r²SCAN run on Σ3 [1-10] asymmetric tilt grain boundary with (11 11 -7)/(-1 -1 17) boundary planes in fcc Al (remark: not checked against measurements; a lower structure may exist) finished: ideal work of separation = 1.68 J/m²
transition-state theory on r2SCAN+rVV10 (no better than guessing on published processes) run on bare Cu(111) versus amorphous SiO2 with 4.1 OH per nm², initial uptake of TaCl5 after the inhibitor butanethiol (100 Pa; a layer with a one-molecule gap in each cell wherever it stays), precursor at 10 Pa (remark: this method missed its lab check on sticking probabilities; first steps on ideal surfaces, not a film's selectivity; one patch of a glass that a learned potential made; the limits are for a further step that takes 1 s or no time; the slab has a lower form; this approach missed its lab check on selectivity) finished: lower bound on the base-10 logarithm of the uptake rate on Cu(111) relative to SiO2 at 250 °C = -19.2, upper limit of log10 of the uptake rate on Cu(111) over that on SiO2 at 250 °C = -6.9
HSE06 on r2SCAN geometries run on a-Ga-Zn-O (cation ratio Ga:Zn = 2:1), Ga atom (bonded to 5 O; 3.70 Å from the defect) at interstitial H (charge -1; as H on metal; nearest metals Zn at 1.6 Å, Zn at 1.7 Å, Zn at 2.4 Å, Zn at 2.8 Å and Ga at 3.5 Å) (remark: such values missed their lab check; a learned potential made the glass; usually not the lowest form at this charge; includes a lasting rearrangement of the glass) finished: ⁷¹Ga quadrupole coupling constant (C_Q) = -13.8 MHz
PBE0-D3(BJ)//ωB97X-D3(BJ) run on gas-phase ligand exchange Mo(N(CH3)2)4 + Al(CH3)2Cl → Mo(N(CH3)2)3Cl + Al(N(CH3)2)(CH3)2 (remark: not checked against measurements) finished: enthalpy of reaction at 298 K = 10.7 kJ mol⁻¹
HISS run on an N vacancy with added F near the interface of SiO2 on the polar faces of GaN, 1.3 Å into the GaN from interface 1, the Ga face, (0001), of GaN against SiO2 (remark: one site in one model; a metastable level in HSE06; its depth differs with its charge; the same calculation in HSE06 missed its lab check) finished: ε(+2/+1) − E_VBM, GaN = 2.58 eV, ε(+1/0) − E_VBM, GaN = 2.47 eV
RPBE//r2SCAN+rVV10 run on fluorinated β-Ga2O3(010), with 11.6 F per nm², reaction Ga* + 3 F* + 3 HI(g) → Ga vacancy + GaI3(g) + 3 HF(g) at a top Ga atom (originally bonded to 3 F and 2 O), 1.37 nm² cell (remark: r2SCAN+rVV10 missed its lab check on which materials etch; the surface is metastable, as it has a lower form) finished: energy change of the overall reaction per etched atom = 0.53 eV
RPBE//r2SCAN+rVV10 run on α-cristobalite SiO2(101) with 4.9 single silanols per nm², reaction O-MoCl4* + AlHMe2 → O-MoHCl3* + AlMe2Cl (ligand swap with a co-reactant; following O-H* + MoCl5 → O-MoCl4* + HCl; the grafted Mo is bonded to one O of the surface), 1.63 nm² cell (remark: not checked against measurements) finished: adsorption energy before reaction (negative if bound) = -0.91 eV, energy of the separated products relative to the separated reactants = -0.94 eV, E_rxn with the gaseous product still adsorbed, relative to the separated reactants = -0.93 eV, ΔE_des of the gaseous product = -0.01 eV
HSE06 on r2SCAN geometries run on amorphous InGaZnO_x (In/Ga/Zn molar ratio 2/1/2), H atom (of a hydroxyl; nearest O at 0.979 and 1.67 Å; its O has Zn at 1.94 Å (which has 4 O), In at 2.06 Å (5 O)) at interstitial H (charge +1; as a hydroxyl; nearest metals Zn at 2.5 Å, Zn at 2.5 Å, Zn at 2.5 Å, In at 2.6 Å and In at 2.7 Å) (remark: such values missed their lab check, which had only other elements; a learned potential made the glass; the structure isn't a minimum in HSE06) finished: ²H quadrupole coupling constant C_Q = 0.242 MHz, electric field gradient asymmetry parameter = 0.05
r²SCAN run on La-substituted wurtzite Al0.83Sc0.17N (8.33% cation-site substitution), zero stress, one Al36Sc8La4N48 special quasirandom structure (SQS), single-domain (remark: not checked against measurements) finished: e33 = 1.99 C/m2, e31 = -0.62 C/m2, e15 = -0.41 C/m2, effective piezoelectric stress coefficient e31,f of a clamped film = -1.50 C/m2
PBEsol (partly with r2SCAN force constants) + T-matrix and Boltzmann transport run on diamond cubic Si [Fd-3m], C_Si defect, 1 × 10²⁰ neutral defects per cubic centimeter (remark: the same calculation in r2SCAN missed its lab check) finished: 300 K lattice thermal conductivity with phonon MFPs boundary-limited to 20 nm = 12.3 W m⁻¹ K⁻¹, 300 K lattice thermal conductivity with phonon MFPs boundary-limited to 100 nm = 25.0 W m⁻¹ K⁻¹, 300 K lattice thermal conductivity with phonon MFPs boundary-limited to 1000 nm = 48.6 W m⁻¹ K⁻¹
r²SCAN run on V [Im-3m], slip by [001] on (100) finished: slip vector magnitude = 2.983 Å
GGA-PBEsol run on a single Cu adatom on one layer of pseudomorphic Pd on Mo(110) (remark: the same calculation in r2SCAN+rVV10 missed its lab check on metal adatoms; the added element's arrangement is assumed) finished: E_ads (vs. isolated atom, negative = bound) = -3.152 eV
LAK on r2SCAN geometries run on amorphous InGaZnO_x (In/Ga/Zn molar ratio 2/3/1), 36 Ga atoms, pristine structure from quench run 1 (remark: such values missed their lab check; a learned potential made the glass) finished: mean absolute C_Q(⁷¹Ga) (all sites) = 16.1 MHz, mean absolute ⁷¹Ga quadrupolar coupling constant C_Q over the 27 sites coordinated by 4 O atoms = 16.4 MHz, mean absolute ⁷¹Ga quadrupolar coupling constant C_Q over the 9 sites coordinated by 5 O atoms = 15.4 MHz
r2SCAN+rVV10 run on polar orthorhombic ZrO2 doped with 6.25% Sc (cation-site basis) with both compensating (1.56%) and uncompensated (1.56%) vacancies on the O sites, at zero stress, single quasirandom Zr30Sc2O62 supercell without domain walls, tensor axes: 1 long axis, 3 along P (P = 0 in fluorite) (remark: not checked against measurements) finished: C11 = 360 GPa, C22 = 372 GPa, C33 = 367 GPa, C23 = 125 GPa, C13 = 112 GPa, C12 = 145 GPa
r²SCAN run on C [Fd-3m], uniaxial tension along [111] superimposed on a constant hydrostatic pressure of 8 GPa, other stress components relaxed, stress and strain relative to the hydrostatic state finished: enthalpy change ΔH at a tensile strain of 13.2% = 275.1 meV atom⁻¹, enthalpy change ΔH at a tensile strain of 13.8% = 292.4 meV atom⁻¹, enthalpy change ΔH at a tensile strain of 14.4% = 312.2 meV atom⁻¹, enthalpy change ΔH at a tensile strain of 15% = 331.7 meV atom⁻¹
r²SCAN run on polar orthorhombic HfO2 [Pca21], H_i defect, charge +1, C1 symmetry, local vibrational mode: the 2nd highest of 3, a bend or wag of H across its bond to O finished: harmonic frequency = 974 1/cm, harmonic LVM frequency with one ¹⁶O located 0.97 Å from the defect H replaced by ¹⁸O = 971 1/cm
RPBE-D3//r2SCAN+rVV10 run on Hf(NMe2)4 adsorbed on bare bixbyite In2O3(111), coverage 0.56 per nm², intact (remark: not checked against measurements) finished: adsorption energy E_ads (negative = exothermic) = -2.48 eV
ωB97M-V/C-PCM//B3LYP-D4 run on the aqueous cleavage of the Si-H bond of Si(SiH3)(OH)2-H (a cluster model of silicon) by F⁻, 3 further explicit waters, etchant at 1 mol/L, an alternative to the lowest path found, associative path (remark: this method missed its lab check) finished: free energy of activation ΔG_act (25 °C, max. rise from reactants or any prior minimum) = 61.2 kJ mol⁻¹
r2SCAN+rVV10 run on freestanding ZrO2 membrane with (-111) faces and 5 cation layers, derived from the monoclinic P21/c polymorph, with 3 adsorbed HCl per face in a 44 Å² surface unit cell (remark: not checked against measurements) finished: Δd_1,2/d_bulk (cation layers counted from the surface, average of both surfaces) = 0.3 %, Δd_2,3/d_bulk (cation layers counted from the surface, average of both surfaces) = 0.5 %
optB88-vdW//rev-vdW-DF2 run on AlH on Al-terminated RuAl(100) (remark: the same calculation in rev-vdW-DF2 missed its lab check) finished: formation energy relative to Al(s) and H2(g) = 0.13 eV
rev-vdW-DF2 run on an adlayer of atomic Nb on Si-terminated NbSi2(10-12), 1.53 nm² cell (remark: not checked against measurements; the surface itself rearranges; may be far too high, as forms that rebuild the surface were set aside) finished: average formation energy per adsorbate at a coverage of 6.5 nm⁻², relative to bulk Nb = 0.17 eV, average formation energy per adsorbate at a coverage of 7.8 nm⁻², relative to bulk Nb = 0.18 eV
LDA on r2SCAN+rVV10 geometries run on a free-standing (001) film of 6 cation layers cut from polar orthorhombic (Pca21) Hf0.5Zr0.5O2, polar axis c, Hf and Zr in alternate planes, with 1 × (O replaced by N on the positive face and O replaced by F on the negative face) per 26 Å² cell (remark: not checked against measurements) finished: γ_surf (mean of both faces, relative to the crystal and free HF and NH3 and H2O at 0 K) = 2.4 J/m², energy relative to the bulk monoclinic (P21/c) phase and free HF and NH3 and H2O at 0 K = 692.7 meV per cation, bulk energy difference ΔE, parent phase minus monoclinic (P21/c) phase = 43.9 meV per cation, vacuum level offset ΔE_vac (positive polar face minus negative polar face) = 0.35 eV
ωB97M-V//ωB97X-D3(BJ) run on gas-phase elimination of an atomic hydrogen anion from HNCO⁻ to leave NCO, parent molecule: isocyanic acid (remark: not checked against measurements; the ion is at best metastable) finished: energy change on dissociation at 0 K = 3.42 eV
GGA-PBEsol run on fcc Ir(111) / L10 TiAl(101) junction, ordered bottom → top, 4:2 lateral supercell, strained ≤2.5%, close-packed directions in parallel (remark: the same calculation in r2SCAN missed its lab check; an idealized interface) finished: work of adhesion between bottom Ir and top TiAl = 5.78 J/m²